Calculated properties

compound & symmetry & system & experiment & theory & remark & result \\
\hline
O₆SeY₂ & I4̄2m & using the Y₂SO₆ cell parameters & - & evGW@r2SCAN & - & computed smallest direct gap 7.764 eV \\
Al₂STe₂ & C2/m & - & - & LDA & - & computed smallest direct gap 1.897 eV \\
PbZrO3 & Amm2 & - & - & PBEsol & - & computed smallest direct gap 2.804 eV \\
MgTe₃Zn₂ & Imm2 & - & - & LMBJ & - & computed smallest direct gap 2.731 eV \\
Rb2SrCdSb2 & P-4m2 & on the lattice of Rb2SrCdAs2 & - & HSE06 & - & computed smallest direct gap 1.571 eV \\
gahnite (Al₂O₄Zn) & - & shear strain of +4.5% between the [001] and [110] directions & - & MN12-SX & - & computed smallest direct gap 5.771 eV \\
Al2SbBi & P-4m2 & on the lattice of Ga2SbBi & - & HSE06 & - & computed smallest direct gap 1.232 eV \\
AgS₃SnTl & Cmcm & - & - & vdW-DF-cx & - & computed smallest direct gap 0.458 eV \\
Cs₂HfPbSe₄ & P2/m & - & - & r²SCAN & - & computed smallest direct gap 1.034 eV \\
AgScSeS & R3m & on the lattice of AgInSeS & - & PBEsol+SOC & - & computed smallest direct gap 1.506 eV \\
SrO2 & I4/mmm & at 9 GPa & - & HSE06 & - & computed smallest direct gap 4.532 eV; hole mass (harmonic mean over directions) 2.179 m_e \\
SeSn & P4/nmm & - & SeSn (orthorhombic, Pnma): smallest direct gap = 1.2 eV (300 K) & LDA & doubtful: the gap is so narrow that the bands may be crossed or inverted & computed smallest direct gap 0.284 eV \\
Cs₂KMg₂Te₄Tl & Cm & shear strain of +1.5% between the [100] and [010] directions & - & revPBE0 & - & computed smallest direct gap 3.365 eV \\
C₂CuN₃ & Cmcm & - & - & rev-vdW-DF2 & - & computed smallest direct gap 2.360 eV \\
CH₃F₂NOS & P1̄ & - & - & LDA & - & computed smallest direct gap 5.306 eV \\
Br₆K₂Pt & P4/mnc & +2.25% biaxial strain in (001), no Poisson relaxation & - & PBEsol & - & computed smallest direct gap 1.356 eV \\
GaBiV2O8 & P-1 & - & - & r²SCAN & - & computed smallest direct gap 2.177 eV \\
N₂SiSn & Ima2 & at 10 GPa & - & TASK & - & computed smallest direct gap 1.806 eV \\
B₆Bi₃PSb₂ & P3m1 & uniaxial [11̄00] strain of +1.6% & - & HSEsol & - & computed smallest direct gap 0.289 eV \\
HfLa₂O₆Sr & R3̄ & - & - & PBEsol & - & computed smallest direct gap 4.300 eV \\
RuN3O3I & P63mc & on the lattice of RuN3O3Br & - & HSE06+D3 & - & computed smallest direct gap 1.807 eV \\
BCuSSe & Cc & -0.8% biaxial strain parallel to (100) & - & sX-LDA & - & computed smallest direct gap 2.359 eV; median energy of the optical transitions 6.318 eV \\
FNb₂O₇Sb & Cmmm & -3% biaxial strain parallel to (001) & - & PBEsol & - & computed smallest direct gap 2.469 eV \\
CdSeTe₂Zn₂ & P3m1 & - & - & HSE06 & - & computed smallest direct gap 1.028 eV; hole mass (harmonic mean over directions) 0.280 m_e \\